Simulation summary

When O-deficient site (V_O) with added F close to the a-Al2O3/a-In3GaZn2O8 interface (5.2 Å into the a-Al2O3 from interface 1) is calculated with hybrid DFT (HSE06) (remark: one site in one model; not checked against measurements), the energy released on binding a free F atom, with the defect in charge state +1 both before and after is 7.17 eV.
When N on O's site with added F near the interface of amorphous SiO2 on amorphous InGaZnO4 (model 2) (3.5 Å into the amorphous InGaZnO4 from interface 1) is calculated with hybrid DFT (HSE06) (remark: one site in one model; includes a wider rearrangement of the stack; an unsure charge correction; not checked against measurements), the fluorine binding energy (positive when bound, relative to the free atom) for E_F at the top of the valence band of amorphous InGaZnO4 is 10.74 eV and the binding energy of F relative to a free F atom (positive if bound), Fermi level at midgap of amorphous InGaZnO4 is 6.66 eV.
We ran HISS on an O vacancy with added F near the interface of amorphous HfO2 on amorphous InGaZn4O7 (6.7 Å into the amorphous InGaZn4O7 from interface 1) (remark: one site in one model; a lower structure may be missing; not checked against measurements) and found that its fluorine binding energy (positive when bound, relative to the free atom) for E_F at the top of the valence band of amorphous InGaZn4O7 is 1.48 eV, its binding energy of F relative to a free F atom (positive if bound), Fermi level at midgap of amorphous InGaZn4O7 is 3.18 eV and its energy required to remove the F atom to a free atom, with the Fermi level at the CBM of amorphous InGaZn4O7 is 4.88 eV.
When O-deficient site (V_O) with added F close to the a-HfO2/a-SiO2 interface (1.2 Å into the a-HfO2 from interface 1) is calculated with DFT (r2SCAN) (remark: one site in one model; a nearby site is lower; a lower state of another sort isn't counted; a lower structure may be missing; includes a wider rearrangement of the stack; not checked against measurements), the fluorine binding energy (positive when bound, relative to the free atom) for E_F at the top of the valence band of amorphous HfO2 is 3.98 eV and the binding energy of F relative to a free F atom (positive if bound), Fermi level at midgap of amorphous HfO2 is 6.20 eV.
When an extra F atom at the dangling bond of a Si atom bound to three C atoms in the vicinity of the SiO2/4H-SiC(11-20) interface (0.8 Å deep in the 4H-SiC, measured from interface 1) is calculated with HISS (remark: one site in one model; the site was built around H, so may be tight; a lower structure may be missing; not checked against measurements), the energy released on binding a free F atom, with the defect in charge state +1 both before and after is 5.41 eV, the energy released on binding a free F atom, with the defect in charge state 0 both before and after is 6.43 eV, the fluorine binding energy referenced to the isolated atom (ε_F = E_VBM of 4H-SiC, positive if favorable) is 5.67 eV, the binding energy relative to an isolated F atom with the Fermi level at midgap of 4H-SiC (positive = bound) is 6.42 eV and the energy gain on capture of a neutral F atom from vacuum (Fermi level at the 4H-SiC conduction-band minimum, positive if exothermic) is 6.08 eV.
When Al_Ga + F near the interface of amorphous Al2O3 on amorphous InGaZnO4 (6.3 Å into the a-InGaZnO4 from interface 1) is calculated with hybrid DFT (HSE06) (remark: one site in one model; not checked against measurements), the energy released on binding a free F atom, with the defect in charge state 0 both before and after is 1.26 eV, the fluorine binding energy (positive when bound, relative to the free atom) for E_F at the top of the valence band of amorphous InGaZnO4 is 1.26 eV, the binding energy of F relative to a free F atom (positive if bound), Fermi level at midgap of amorphous InGaZnO4 is 1.83 eV and the energy required to remove the F atom to a free atom, with the Fermi level at the CBM of amorphous InGaZnO4 is 3.14 eV.
When O-deficient site (V_O) with added F close to the a-Al2O3/a-SiO2 interface (0.6 Å into the a-Al2O3 from interface 1) is calculated with DFT (r2SCAN) (remark: one site in one model; includes a wider rearrangement of the stack; not checked against measurements), the energy required to remove the F atom to a free atom, with the Fermi level at the CBM of amorphous Al2O3 is 5.74 eV.
We ran HISS on O-deficient site (V_O) with added F close to the a-HfO2/a-InGaZnO4 interface (1.1 Å into the a-HfO2 from interface 1) (remark: one site in one model; includes a wider rearrangement of the stack; not checked against measurements) and found that its energy released on binding a free F atom, with the defect in charge state +1 both before and after is 7.87 eV.